crystal; symmetry; case; theory; strong-absorption edge at α = 10 × 10⁴ cm⁻¹ [eV]; reflectance (589 nm) [%]; 589 nm refractive index; imaginary part of the refractive index at 589 nm; 193 nm refractive index; imaginary part of the refractive index at 193 nm; experiment
wadsleyite (Mg2SiO4); Imma; at 10 GPa; HSE06 hybrid DFT; 8.547; 5.725; 1.629; 0.000; 1.761; 0.000; Mg2SiO4 (beta, Imma) at ambient pressure: refractive index 1.702 (mean index of birefringent phase)